compound  symmetry  method  heat of formation [eV atom⁻¹]
K2PBr5  C2  r²SCAN  -1.22